DFT results

Calculations on MgTiN2 (R-3m) with r²SCANh, of the electrons alone, at long wavelengths yield a refractive index anisotropy (Δn) of 0.696 and a refractive index n of 2.989. Calculations on CuMg2InSe4 (I-42m) with r²SCANh, of the electrons alone, at long wavelengths yield a refractive index anisotropy (Δn) of 0.079 and a refractive index n of 2.398. With r²SCAN, of the electrons alone, at long wavelengths, we obtain for ZnBe2S3 (Fdd2) a refractive index anisotropy (Δn) of 0.014 and a refractive index n of 2.267. Calculations on CuNiMnO4 (Imma) with HSE06, on the structure from r²SCAN+U, of the electrons alone, at long wavelengths yield a refractive index anisotropy (Δn) of 0.453 and a refractive index n of 2.429. With HSEsol, of the electrons alone, at long wavelengths, we obtain for NaScSnO4 (Pmc21) a refractive index anisotropy (Δn) of 0.112 and a refractive index n of 1.893. With HSE06, of the electrons alone, at long wavelengths, we obtain for monoclinic HfO2 (P2_1/c) a refractive index anisotropy (Δn) of 0.074 and a refractive index n of 2.065. As measured, HfO2 (monoclinic, P21/c) has a refractive index of 1.88 (film, at 630 nm, sputtered 120 min, 410 nm thick, spectrophotometry). Calculations on langasite-type La3Ga5GeO14 with r²SCAN, of the electrons alone, at long wavelengths yield a refractive index anisotropy (Δn) of 0.002 and a refractive index n of 1.951. Calculations on cristobalite-type BPO4 (I-4) with r²SCAN, of the electrons alone, at long wavelengths yield a refractive index anisotropy (Δn) of 0.008 and a refractive index n of 1.601. Measurements on it find a size of the birefringence of 0.0056 (at 589 nm) and a refractive index of 1.597 (high-cristobalite type, at 589 nm, mean index). Calculations on triclinic CuWO4 (P-1) with HSE06, on the structure from r²SCAN+U, of the electrons alone, at long wavelengths yield a refractive index anisotropy (Δn) of 0.264 and a refractive index n of 2.208. With r²SCAN, of the electrons alone, at long wavelengths, we obtain for Hf2ZrGeO8 (I-42m) a refractive index anisotropy (Δn) of 0.072 and a refractive index n of 2.147. Calculations on Ca2PdH4 (I4/mmm) with HSEsol, of the electrons alone, at long wavelengths yield a refractive index anisotropy (Δn) of 1.341 and a refractive index n of 3.263. With HSE06, on the structure from r²SCAN+U, of the electrons alone, at long wavelengths, we obtain for MnReF6 (R-3) a refractive index anisotropy (Δn) of 0.023 and a refractive index n of 1.547. Calculations on Ca2Hf3O8 (C2/m) with r²SCAN0, of the electrons alone, at long wavelengths yield a refractive index anisotropy (Δn) of 0.159 and a refractive index n of 1.815. Calculations on brownmillerite Sr2In2O5 (Ima2) with r²SCAN, of the electrons alone, at long wavelengths yield a refractive index anisotropy (Δn) of 0.039 and a refractive index n of 1.965. Calculations on monoclinic K3YF6 with r²SCAN0, of the electrons alone, at long wavelengths yield a refractive index anisotropy (Δn) of 0.007 and a refractive index n of 1.367. With r²SCANh, of the electrons alone, at long wavelengths, we obtain for Mg2Ti3O8 (P6_3mc) a refractive index anisotropy (Δn) of 0.417 and a refractive index n of 2.079. With PBE0, of the electrons alone, at long wavelengths, we obtain for SrSc2O4 (Cmcm) a refractive index anisotropy (Δn) of 0.037 and a refractive index n of 1.977. With r²SCANh, of the electrons alone, at long wavelengths, we obtain for GaTiTaO6 (P4_2nm) a refractive index anisotropy (Δn) of 0.134 and a refractive index n of 2.255. Calculations on SrSn3O4 (P-62c) with HSEsol, of the electrons alone, at long wavelengths yield a refractive index anisotropy (Δn) of 0.109 and a refractive index n of 2.397. With HSEsol, of the electrons alone, at long wavelengths, we obtain for CsErHgSe3 (Cmcm) a refractive index anisotropy (Δn) of 0.408 and a refractive index n of 2.345. With r²SCAN, of the electrons alone, at long wavelengths, we obtain for CdSb-type ZnAs a refractive index anisotropy (Δn) of 0.362 and a refractive index n of 4.060. Calculations on Ruddlesden–Popper Sr3Ti2O7 with PBE0, of the electrons alone, at long wavelengths yield a refractive index anisotropy (Δn) of 0.022 and a refractive index n of 2.105. With r²SCAN, of the electrons alone, at long wavelengths, we obtain for rock-salt BaO a refractive index anisotropy (Δn) of 0.000 and a refractive index n of 1.970. Experimentally, it has a refractive index of 1.98 (at 589 nm, made by fusion). Calculations on Tb3GaO6 (Cmc21) with r²SCANh, of the electrons alone, at long wavelengths yield a refractive index anisotropy (Δn) of 0.035 and a refractive index n of 1.936. Calculations on Ho2Sn2O7 (Fd-3m) with r²SCANh, of the electrons alone, at long wavelengths yield a refractive index anisotropy (Δn) of 0.000 and a refractive index n of 1.960. Calculations on Lu3TaO7 (C222_1) with r²SCANh, of the electrons alone, at long wavelengths yield a refractive index anisotropy (Δn) of 0.048 and a refractive index n of 2.021. With r²SCAN, of the electrons alone, at long wavelengths, we obtain for Sc2MoO6 (P321) a refractive index anisotropy (Δn) of 0.093 and a refractive index n of 2.321. With r²SCAN, of the electrons alone, at long wavelengths, we obtain for RbCu3O2 (P-3m1) a refractive index anisotropy (Δn) of 0.660 and a refractive index n of 2.133. Calculations on KAg2AsO4 (I-42m) with HSEsol, of the electrons alone, at long wavelengths yield a refractive index anisotropy (Δn) of 0.049 and a refractive index n of 1.854. With HSEsol, of the electrons alone, at long wavelengths, we obtain for zinc-blende InAs a refractive index anisotropy (Δn) of 0.000 and a refractive index n of 3.472. Experiment gives it a refractive index of 3.5 (zincblende, 298 K). With r²SCAN0, of the electrons alone, at long wavelengths, we obtain for Cs2LiGa3F12 (R-3m) a refractive index anisotropy (Δn) of 0.002 and a refractive index n of 1.442. With HSE06, on the structure from r²SCAN+U, of the electrons alone, at long wavelengths, we obtain for K2Fe2O(BO3)2 (P321) a refractive index anisotropy (Δn) of 0.030 and a refractive index n of 1.690.